optB88-vdW predicts that the (100) surface of HfGeO4 (Cmmm) (film 9.8 angstroms in thickness) (remark: doubtful: it includes the strain energy of another functional's geometry) has a surface energy of 1.18 J/m2.